Calculated properties

- electron-attachment-induced fragmentation of vapor-phase SnCl(OH)<sub>3</sub> into Sn(OH)<sub>3</sub>⁻ and neutral Cl: PBE0-D3(BJ)//ωB97X-D3(BJ) (remark: not checked against measurements) thermochemical threshold at 0 K 0.80 eV
- the gas-phase ion-pair formation e⁻ + SiF3(StBu) → SiF2(StBu)⁺ + F⁻ + e⁻: B2GP-PLYP-D3(BJ)//ωB97X-D3(BJ) (remark: not checked against measurements) thermochemical threshold at 0 K 10.55 eV